Calculated properties

Compound & Symmetry & System & Functional & Remark & Result \\
\hline
barylite-1O (BaBe$_2$Si$_2$O$_7$) & - & Si on the Be site (Si$_\text{Be}$) & r2SCAN with HSE06 band edges & further charges may be stable & E$_{ZPL}$ (hole capture, initial charge 0) 4.74 eV; reorganisation energy λ for hole capture by a centre of charge 0 2.98 eV; average phonon energy ⟨ħω⟩ for hole trapping at a defect of charge 0 52 meV; lower bound on the HR factor for hole capture at charge 0 56.8; crossing-point barrier for nonradiative multiphonon hole capture by the center in charge state 0 0.26 eV; peak photon energy emitted if hole capture by the 0 charge state is radiative 1.77 eV \\
monoclinic ZrO$_2$ & P2$_1$/c & Ga-Nb pair (Ga$_\text{Zr}$–Nb$_\text{Zr}$) & PBE0 & the host may rearrange around Ga_Zr–Nb_Zr(+2); the host may rearrange around Ga_Zr(+1) & E$_{bind}$ for Ga$_\text{Zr}$ (q = +1) + Nb$_\text{Zr}$ (q = +1) → (Ga$_\text{Zr}$-Nb$_\text{Zr}$) (q = +2) (energy released on pairing) 0.03 eV \\
InGaZnO$_4$ & P2/m & N-Zn pair (N$_\text{O}$–Zn$_\text{Ga}$), ordered mixed crystal & r2SCAN meta-GGA & - & lowest energy found at a separation of 3.94 Å relative to the nearest-neighbor pair (charge state -2) -0.16 eV; lowest energy found at a separation of 4.09 Å relative to the nearest-neighbor pair (charge state -2) -0.21 eV; lowest energy found at a separation of 5.03 Å relative to the nearest-neighbor pair (charge state -2) -0.40 eV \\
WN & Pm-3m & (111) surface, ending in half a plane of N over W & r2SCAN meta-GGA & - & specific surface energy 2.8 J m⁻² \\
cubic Y2O3 & Ia-3 & Zr on Y's site next to a vacancy of Y & PBE0 & at or just beyond a band edge in HSE06 & (-2/-3) charge transition level above the VBM 6.20 eV; (-2/-3) charge transition level below the CBM 0.18 eV \\
BaAs$_2$ & P2$_1$/c & vacancy on the Ba sublattice (V$_\text{Ba}$), Wyck. 2a, frac. coords. 0 0 0, most defect-favoring growth limit & r2SCAN+rVV10 with HSE06 band edges & The perfect crystal gains by a distortion that a defect or a carrier set off in another calculation, so it is probably unstable at 0 K, and these numbers are for the undistorted form & formation energy at the VBM for charge state -2 2.00 eV \\
BaNbSbO$_6$ & P$\bar{3}$1c & Si dopant on a Sb site (Si$_\text{Sb}$) & r2SCAN with HSE06 band edges & further charges may be stable & no. of unpaired e⁻ (charge 0) 1; no. of unpaired e⁻ (charge -1) 0.00 \\
2H-AlN & - & interstitial Co atom (Co$_\text{i}$) & r2SCAN with HSE06 band edges & further charges may be stable & (0/-1) charge transition level above the VBM 4.66 eV; (0/-1) charge transition level below the CBM 0.94 eV \\